DFT results

Si (silicon) (space group #227), ordered alloy with Ge on 1 of 2 Si sites, charge-neutral SiGe cell with F4̄3m symmetry, under [111] uniaxial tensile stress, remaining stresses zero / r2SCAN / volumetric strain at a tensile strain of 15%: 12.3 % / volumetric strain at a tensile strain of 17.5%: 14.5 % / volumetric strain at a tensile strain of 20%: 16.5 % / volumetric strain at a tensile strain of 22.5%: 18.9 %
GaAs (gallium arsenide) (space group #216), pure shear stress on the (111) plane in the [112̄] direction / r2SCAN / volume strain εV under 42% applied shear strain: -4.6 % / volume strain εV under 45.5% applied shear strain: -5.5 %
InP (indium phosphide) (space group #216), uniaxial tension along [111] superimposed on a constant hydrostatic pressure of 8 GPa, other stress components relaxed, stress and strain relative to the hydrostatic state / r2SCAN / volumetric strain at a tensile strain of 15%: 7.0 % / volumetric strain at a tensile strain of 17.5%: 8.5 % / volumetric strain at a tensile strain of 20%: 10.0 % / volumetric strain at a tensile strain of 22.5%: 11.6 % / volumetric strain at a tensile strain of 23.8%: 12.6 % / volumetric strain at a tensile strain of 25%: 13.5 %
BaTiO₃ (barium titanate) (space group #99), tetragonal perovskite structure, in tension along [110], other stresses relaxed / r2SCAN (remark: in r2SCAN the structure is unstable, or nearly so, even before it's strained) / volumetric strain at a tensile strain of 30%: 19.9 % / volumetric strain at a tensile strain of 32.5%: 22.2 % / volumetric strain at a tensile strain of 35%: 24.6 % / volumetric strain at a tensile strain of 37.5%: 27.0 % / volumetric strain at a tensile strain of 40%: 29.1 % / volumetric strain at a tensile strain of 42.5%: 31.7 %
GaN (gallium nitride) (space group #186), ordered alloy with In on 1 of 2 Ga sites, wurtzite phase, neutral P3m1 GaInN₂ cell with complete (0001) layers of In, sheared on the (101̄0) plane in the [1̄21̄0] direction, remaining stresses relaxed to zero / r2SCAN / volume strain εV under 1.4% applied shear strain: 0.0 % / volume strain εV under 3.5% applied shear strain: 0.0 % / volume strain εV under 7% applied shear strain: -0.1 % / volume strain εV under 10.5% applied shear strain: -0.3 % / volume strain εV under 14% applied shear strain: -0.5 % / volume strain εV under 17.5% applied shear strain: -0.9 %
Rh (rhodium) (space group #225), stretched along [111] with all other stress components relaxed to a constant 2 GPa hydrostatic tension, stress and strain in excess of their hydrostatic values / r2SCAN (remark: run without spin, though a magnetic state lies lower at the highest stress; past the first instability in r2SCAN) / volumetric strain at a tensile strain of 10%: 6.5 % / volumetric strain at a tensile strain of 12.5%: 8.2 % / volumetric strain at a tensile strain of 15%: 9.9 % / volumetric strain at a tensile strain of 17.5%: 11.7 % / volumetric strain at a tensile strain of 20%: 13.5 % / volumetric strain at a tensile strain of 22.5%: 15.3 %
AlN (aluminum nitride) (space group #186), ordered alloy with Ga on 1 of 6 Al sites, wurtzite phase, neutral Al₅GaN₆ cell with P31m symmetry, under uniaxial tensile stress in the [0001] direction / r2SCAN / volumetric strain at a tensile strain of 1%: 0.6 % / volumetric strain at a tensile strain of 2.5%: 1.6 % / volumetric strain at a tensile strain of 5%: 3.4 % / volumetric strain at a tensile strain of 7.5%: 5.3 % / volumetric strain at a tensile strain of 10%: 7.4 % / volumetric strain at a tensile strain of 12.5%: 9.7 %
Ga₂O₃ (gallium oxide) (space group #12), monoclinic β-gallia structure with a > c > b and β = 104°, tensile loading in the [100] direction, all other stresses zero / r2SCAN / volumetric strain at a tensile strain of 11.2%: 5.4 % / volumetric strain at a tensile strain of 12.5%: 6.5 %
SiC (space group P63mc), 4H polytype, in biaxial tension in (0001), equal strains in the plane, free along its normal / r2SCAN / relative volume change at 24% biaxial strain: 50.2 % / relative volume change at 26% biaxial strain: 54.8 %
HfO₂ (hafnium oxide) (space group #14), baddeleyite form with β = 100° and a < b < c, compressive strain applied along [010], remaining strain components free to relax / r2SCAN / ΔV/V0 at a compressive strain of 0.8%: -0.1 % / ΔV/V0 at a compressive strain of 2%: -0.2 % / ΔV/V0 at a compressive strain of 4%: -0.9 % / ΔV/V0 at a compressive strain of 6%: -1.8 % / ΔV/V0 at a compressive strain of 8%: -2.8 % / ΔV/V0 at a compressive strain of 9%: -3.1 %
TaN (tantalum nitride) (space group #187), WC prototype, tensile loading in the [0001] direction at fixed hydrostatic pressure P = 4 GPa, other stresses relaxed, stress and strain referenced to equilibrium at P / r2SCAN (remark: past the first instability in r2SCAN) / volumetric strain at a tensile strain of 32.5%: 26.8 % / volumetric strain at a tensile strain of 35%: 29.1 % / volumetric strain at a tensile strain of 37.5%: 30.9 %
Ir (iridium) (space group #225), [100] tensile deformation with full transverse and shear relaxation / r2SCAN (remark: past the first instability in r2SCAN) / volumetric strain at a tensile strain of 27.5%: 13.9 % / volumetric strain at a tensile strain of 30%: 15.3 %
WSi₂ (tungsten disilicide) (space group #139), C11b lattice, tensile axis [100], 8 GPa isotropic pressure maintained, all other σij relaxed, σ and ε taken from the pressurized state / r2SCAN (remark: past the first instability in r2SCAN) / volumetric strain at a tensile strain of 15%: 8.5 % / volumetric strain at a tensile strain of 16.2%: 8.8 % / volumetric strain at a tensile strain of 17.5%: 8.5 %
InSb (indium antimonide) (space group #216), [111] tensile deformation with full transverse and shear relaxation / r2SCAN / volumetric strain at a tensile strain of 1%: 0.6 % / volumetric strain at a tensile strain of 2.5%: 1.4 % / volumetric strain at a tensile strain of 5%: 2.9 % / volumetric strain at a tensile strain of 7.5%: 4.6 % / volumetric strain at a tensile strain of 10%: 6.4 % / volumetric strain at a tensile strain of 12.5%: 8.2 %
CoSi₂ (cobalt disilicide) (space group #225), fluorite lattice, [100] tensile loading under constant 4 GPa hydrostatic confinement, all other strains free to relax, stress and strain as increments from the hydrostatic preload / r2SCAN (remark: run without spin, though a magnetic state lies lower at the highest stress; past the first instability in r2SCAN) / volumetric strain at a tensile strain of 45%: 18.7 % / volumetric strain at a tensile strain of 47.5%: 20.2 % / volumetric strain at a tensile strain of 50%: 21.7 % / volumetric strain at a tensile strain of 52.5%: 23.2 % / volumetric strain at a tensile strain of 55%: 24.8 % / volumetric strain at a tensile strain of 57.5%: 26.4 %
Ta (space group Im-3m), under a constant hydrostatic pressure of 8 GPa, in tension along [111], other stresses relaxed, stress and strain counted from the hydrostatic state / r2SCAN / volumetric strain at a tensile strain of 12.5%: 3.3 % / volumetric strain at a tensile strain of 15%: 4.3 % / volumetric strain at a tensile strain of 17.5%: 5.3 % / volumetric strain at a tensile strain of 20%: 6.4 %